Simulation summary

monoclinic ordered Hf₀.₅Zr₀.₅O₂ (Pc, #7), substitutional F on the O site, polar orthorhombic phase, Hf and Zr in alternate (001) planes, charge 0, spin 1/2, on the O site with 1 Hf and 2 Zr at a mean 2.11 Å, about C1 symmetry, nucleus: Zr with 6 O at 2.11 to 2.39 Å and 1 F at 2.20 Å, with the most spin by DD-PBE0 on HSE06 geometries (remark: hardly checked against measurements for such a metal; the orbital term is left out, and may be large; the isotropic part lacks core polarization) => ⁹¹Zr anisotropic hyperfine coupling constant b (A∥ = a + 2b) -13.2 MHz